Simulation summary

Formula	Symmetry	Method	Total magnetic moment per atom [μB/atom]
CoNi₃H	Pm-3m	DFT-r2SCAN	0.00